At the PET-OMat-S (machine-learned potential) level, ScHf4Ti (Amm2, #38) (+1.2% biaxial strain in the (100) plane) shows a frequency of the lowest Γ-point optical mode (negative values denote imaginary frequencies) of 86.09 cm^-1.